Q: What does GGA-PBEsol give for ZrTiV₂O₈ in C222 (-0.5% uniaxial strain along [100])?
A: The longest V bond length in the first coordination shell is 1.933 angstrom and the mean ε_trans is 0.216 %.

Q: What does PBE+D3(BJ) give for VSnS₄ in P2/m (+3% biaxial strain in the (100) plane)?
A: The longest V bond length in the first coordination shell is 2.419 angstrom and the (100) out-of-plane strain is -2.717 %.